Simulation summary

## InGaZnO4 in the amorphous state, Ga atom (bonded to 4 O; 3.73 Å from the defect) at an O vacancy holding one H (charge +1; as H on metal; the missing O was bonded to 2 In, 1 Ga and 1 Zn; nearest metals Ga at 1.7 Å, In at 2.4 Å, Zn at 2.6 Å, In at 2.8 Å and Zn at 3.2 Å)
LAK on r²SCAN geometries results
remark: such values missed their lab check; a learned potential made the glass
quadrupole coupling C_Q of ⁷¹Ga: 23.7 MHz

## amorphous oxide of In and Ga in the atomic ratio 1:2, Ga atom (with a share of the trapped electrons; neighbours O at 1.88, 1.97, 1.98 and 1.99 Å; nearest metal Ga at 2.72 Å; 1.74 Å from the defect) at an O vacancy (charge 0; the missing O was bonded to 1 In and 2 Ga; nearest metals Ga at 1.6 Å, Ga at 1.7 Å, In at 2.2 Å, In at 3.3 Å and Ga at 3.5 Å)
LAK on r²SCAN geometries results
remark: such values missed their lab check; a learned potential made the glass
quadrupole coupling C_Q of ⁷¹Ga: 23.7 MHz
field-gradient asymmetry η: 0.71

## Ga2O3 in the amorphous state, Ga atom (bonded to 5 O; 2.05 Å from the defect) at an O vacancy (charge 0; the missing O was bonded to 3 Ga; nearest metals Ga at 1.5 Å, Ga at 1.7 Å, Ga at 2.0 Å, Ga at 2.8 Å and Ga at 3.1 Å)
LAK on r²SCAN geometries results
remark: such values missed their lab check; a learned potential made the glass
quadrupole coupling C_Q of ⁷¹Ga: 6.9 MHz

## amorphous oxide of Ga and Zn in the atomic ratio 1:5, Ga atom (bonded to 4 O; 3.94 Å from the defect) at an O vacancy holding one H (charge -1; as H on metal; the missing O was bonded to 4 Zn; nearest metals Zn at 1.4 Å, Zn at 1.6 Å, Zn at 1.8 Å, Zn at 2.2 Å and Zn at 3.6 Å)
LAK on r²SCAN geometries results
remark: such values missed their lab check; a learned potential made the glass; metals trap two of the electrons, and in HSE06 such forms are almost never as stable as charge +1
quadrupole coupling C_Q of ⁷¹Ga: 24.7 MHz

## amorphous In-Ga-Zn-O (In:Ga:Zn = 1:3:2), Ga atom (bonded to 5 O at 1.84 to 2.08 Å) (the lower in coupling of 2 such), defect-free, melt-quenched sample 3
HSE06 on r²SCAN geometries results
remark: such values missed their lab check; a learned potential made the glass; the sign means little, as η is near 1
quadrupole coupling C_Q of ⁷¹Ga: -12.0 MHz

## amorphous oxide of In and Ga in the atomic ratio 1:1, Ga atom (bonded to 4 O; 3.45 Å from the defect) at an O vacancy (charge 0; the missing O was bonded to 3 In and 1 Ga; nearest metals Ga at 1.8 Å, In at 1.8 Å, In at 2.2 Å, In at 2.5 Å and Ga at 3.3 Å)
HSE06 on r²SCAN geometries results
remark: such values missed their lab check; a learned potential made the glass
quadrupole coupling C_Q of ⁷¹Ga: 9.8 MHz

## amorphous oxide of In and Ga in the atomic ratio 3:1, Ga atom (bonded to 5 O; 3.83 Å from the defect) at interstitial H (charge -1; as a hydroxyl; nearest metals In at 2.6 Å, Ga at 2.6 Å, In at 2.8 Å, In at 2.8 Å and In at 3.1 Å)
r2SCAN results
remark: such values missed their lab check; a learned potential made the glass; it may ionize in a larger cell; metals trap two of the electrons, and in HSE06 such forms are almost never as stable as charge +1; includes a lasting rearrangement of the glass
quadrupole coupling C_Q of ⁷¹Ga: -13.6 MHz
field-gradient asymmetry η: 0.11

## amorphous In-Ga-Zn-O (In:Ga:Zn = 1:2:1), Ga atom (bonded to 4 O; 3.79 Å from the defect) at an O vacancy holding two H (charge 0; as two H on metals; the missing O was bonded to 3 In; nearest metals In at 2.1 Å, In at 2.1 Å, In at 2.1 Å, Ga at 3.2 Å and Zn at 3.7 Å)
r2SCAN results
remark: such values missed their lab check; a learned potential made the glass; the sign means little, as η is near 1
quadrupole coupling C_Q of ⁷¹Ga: 18.2 MHz
field-gradient asymmetry η: 0.90

## amorphous oxide of In and Ga in the atomic ratio 1:5, Ga atom (bonded to 6 O; 3.74 Å from the defect) at interstitial H (charge -1; as H on metal; nearest metals Ga at 1.7 Å, In at 2.0 Å, Ga at 3.1 Å, Ga at 3.2 Å and Ga at 3.2 Å)
r2SCAN results
remark: such values missed their lab check; a learned potential made the glass; usually not the lowest form at this charge; includes a lasting rearrangement of the glass
quadrupole coupling C_Q of ⁷¹Ga: -8.1 MHz
field-gradient asymmetry η: 0.66

## amorphous In-Ga-Zn-O (In:Ga:Zn = 1:3:6), Ga atom (bonded to 4 O; 3.58 Å from the defect) at interstitial H (charge -1; as a hydroxyl; nearest metals Zn at 2.5 Å, Ga at 2.5 Å, In at 2.6 Å, Zn at 2.6 Å and Zn at 2.9 Å)
r2SCAN results
remark: such values missed their lab check; a learned potential made the glass; metals trap two of the electrons, and in HSE06 such forms are almost never as stable as charge +1; includes a lasting rearrangement of the glass
quadrupole coupling C_Q of ⁷¹Ga: -11.5 MHz
field-gradient asymmetry η: 0.73

## amorphous oxide of Ga and Zn in the atomic ratio 5:1, Ga atom (bonded to 4 O at 1.85 to 1.89 Å), defect-free, melt-quenched sample 1
r²SCAN with semicore states results
remark: such values missed their lab check; a learned potential made the glass
quadrupole coupling C_Q of ⁷¹Ga: -15.5 MHz

## amorphous oxide of Ga and Zn in the atomic ratio 2:1, Ga atom (bonded to 4 O; 3.53 Å from the defect) at an O vacancy (charge +2; the missing O was bonded to 2 Ga and 2 Zn; nearest metals Ga at 1.8 Å, Zn at 2.3 Å, Zn at 2.6 Å, Ga at 2.6 Å and Zn at 3.0 Å)
r2SCAN results
remark: such values missed their lab check; a learned potential made the glass; includes a lasting rearrangement of the glass
quadrupole coupling C_Q of ⁷¹Ga: 22.6 MHz
field-gradient asymmetry η: 0.50

## amorphous In-Ga-Zn-O (In:Ga:Zn = 1:1:2), Ga atom (neighbours O at 1.81, 1.83 and 1.84 Å; H at 1.65 Å; nearest metal Zn at 2.91 Å; 1.65 Å from the defect) at an O vacancy holding one H (charge -1; as H on metal; the missing O was bonded to 1 In, 1 Ga and 2 Zn; nearest metals Zn at 2.0 Å, Ga at 2.0 Å, In at 2.1 Å, Zn at 2.3 Å and Zn at 3.4 Å)
r2SCAN results
remark: such values missed their lab check; a learned potential made the glass; it may ionize in a larger cell; metals trap two of the electrons, and in HSE06 such forms are almost never as stable as charge +1; the sign means little, as η is near 1
quadrupole coupling C_Q of ⁷¹Ga: -12.9 MHz
field-gradient asymmetry η: 0.97

## amorphous In-Ga-Zn-O (In:Ga:Zn = 2:2:1), Ga atom (bonded to 5 O; 3.23 Å from the defect) at interstitial H (charge +1; as a hydroxyl; nearest metals Zn at 2.3 Å, Zn at 2.5 Å, In at 2.7 Å, Ga at 2.9 Å and Ga at 3.0 Å)
r2SCAN results
remark: such values missed their lab check; a learned potential made the glass; includes a lasting rearrangement of the glass
quadrupole coupling C_Q of ⁷¹Ga: 10.9 MHz
field-gradient asymmetry η: 0.55

## amorphous In-Ga-Zn-O (In:Ga:Zn = 1:1:4), Ga atom (bonded to 4 O; 3.97 Å from the defect) (the lower in coupling of 2 such) at an O vacancy holding one H (charge -1; as H on metal; the missing O was bonded to 4 Zn; nearest metals Zn at 1.5 Å, Zn at 1.7 Å, In at 2.1 Å, Zn at 2.7 Å and Zn at 3.3 Å)
LAK on r²SCAN geometries results
remark: such values missed their lab check; a learned potential made the glass; it may ionize in a larger cell; metals trap two of the electrons, and in HSE06 such forms are almost never as stable as charge +1
quadrupole coupling C_Q of ⁷¹Ga: 8.9 MHz

## amorphous In-Ga-Zn-O (In:Ga:Zn = 2:1:2), Ga atom (bonded to 4 O; 3.91 Å from the defect) at an O vacancy holding one H (charge +1; as H on metal; the missing O was bonded to 2 In and 2 Zn; nearest metals In at 2.1 Å, In at 2.3 Å, Zn at 2.5 Å, Zn at 3.1 Å and In at 3.7 Å)
HSE06 on r²SCAN geometries results
remark: such values missed their lab check; a learned potential made the glass
quadrupole coupling C_Q of ⁷¹Ga: -26.4 MHz